Simulation summary

Q: What does rev-vdW-DF2 give for an ordered monolayer of the carboxylic acid C8H8O2 (R-COOH → RCOO* + ½ H2, R = benzyl) on unfunctionalized TiN(100) (3.74 molecules/nm², 1 per cell) (remark: this kind of calculation missed its lab check)?
A: The monolayer thickness (from the uncoated surface's top atom to the molecules', not counting H) is 7.0 Å.